{"formula": "trigonal Ba3Sc2BiO9", "sg": "P-3m1, No. 164", "case": "calcium-for-barium substitution (Ca_Ba) (site 2 of 2), 1 in 6", "xc": "r2SCAN meta-GGA", "substitution energy [eV]": 0.59}
{"formula": "monoclinic In2GaP2Sb", "sg": "Cm, No. 8", "case": "tin-for-indium substitution (Sn_In) (next to 3 P and 1 Sb), 1 in 12", "xc": "r2SCAN+SOC", "remark": "doubtful", "substitution energy [eV]": 1.29}